First-principles data

When NaSc2NbO6 [R3] is calculated with MACE-MPA-0 (machine-learned potential), the E_form is -3.1 eV per atom. We ran PBEsol on Bi₂WO₆ [Aea2] (-3% (001) biaxial strain) and found that its theoretical band gap Eg is 1.8 eV. In experiments on unstrained Fe2O3 (α, corundum, R-3c), the ordered moment is 5 μB (for Fe, approximate, neutron diffraction). We ran PBEsol on Rh2O3(II)-type Fe₂O₃ (-0.75% (100) biaxial strain) and found that its D(E) averaged from about 0.4 eV below to about 0.4 eV above EF is 0.785 states/eV per atom, its spin polarization near the Fermi level is -81.03 % and its highest spin moment of any atom is 0.942 μB. We ran r2SCAN on Sr₂La₂ZnW₂O₁₂ [R3̄m] and found that its theoretical band gap Eg is 3.2 eV.